DFT results

V2RaH6 in #227 by r²SCAN => density 5.49 g/cm3, energy relative to competing phases -6 meV per atom, cohesive energy Ec 3.17 eV atom⁻¹
GdPt2Pb in P63/mmc by GGA-PBE => E_f -0.74 eV atom⁻¹
rock-salt CsBr in Fm-3m by r2SCAN+rVV10 => E_f -2.02 eV atom⁻¹; vs observed: CsBr (Pm-3m): formation enthalpy = -395 kJ/mol (298 K)
GaFeMnGe2 in #156 by r²SCAN => bulk modulus K 90 GPa